DFT results

compound  system  method  remark  base-10 logarithm of the desorption rate constant in s⁻¹ at 200 °C  base-10 logarithm of the desorption rate constant in s⁻¹ at 300 °C  base-10 logarithm of the desorption rate constant in s⁻¹ at 400 °C
Al(N(CH3)2)2F adsorbed on Al-terminated D023-ZrAl3(110)  -  detailed balance with unit sticking on RPBE//rev-vdW-DF2  the same calculation in rev-vdW-DF2 missed its lab check on binding energies  2.5  5.5  7.6
Al(dmap)I2 adsorbed on Al-terminated NiAl(100)  dmap: 1-dimethylamino-2-propoxide  detailed balance with unit sticking on RPBE//rev-vdW-DF2  the same calculation in rev-vdW-DF2 missed its lab check on binding energies; some starts fell apart, so it may be short-lived  6.7  8.7  10.2
AlH3(N(CH3)3) adsorbate on the Al/Ru-terminated (110) surface of RuAl  -  detailed balance with unit sticking on RPBE//rev-vdW-DF2  the same calculation in rev-vdW-DF2 missed its lab check on binding energies  -11.5  -6.5  -3.1
Al(Me-amd)Cl2 adsorbed on Al/Cu-terminated θ-CuAl2(101)  Me-amd: N,N'-dimethylacetamidinate  detailed balance with unit sticking on r2SCAN+rVV10//rev-vdW-DF2  the same calculation in rev-vdW-DF2 missed its lab check on binding energies; some starts fell apart, so it may be short-lived  0.7  3.9  6.1